DFT results

When clinopyroxene CaMnSi2O6 is calculated with PBEsol+U, the ν of the strongest IR band is 827 cm⁻¹, the integrated intensity of the strongest infrared absorption band is 1110 km/mol, the total IR intensity is 7178 km/mol and the highest polar LO phonon frequency is 1099 cm⁻¹.

When CrNbSe4S in P21/m (at 600 K) is calculated with r2SCAN+rVV10, the median free path of the heat carriers is 17 nm, the median v_g (heat carriers) is 1.9 km s⁻¹ and the median heat-carrier lifetime is 8.5 ps.

We ran r2SCAN with spin–orbit coupling on holes in Bi3ScO6 in P21/c and found that its peak τ-scaled power factor σS²/τ at 300 K is 17 ×10¹⁰ W/(m K² s), its peak τ-scaled power factor σS²/τ at 600 K is 27 ×10¹⁰ W/(m K² s) and its peak τ-scaled power factor σS²/τ at 900 K is 32 ×10¹⁰ W/(m K² s).

We ran r2SCAN on tetragonal Ag1 Bi2 Cu1 O2 Se2 in P-4m2 and found that its powder SHG coefficient is 11.5 pm/V, its maximum SHG coefficient d for parallel pump and harmonic polarizations is 15.7 pm/V and its Miller δ is 0.009 pm/V.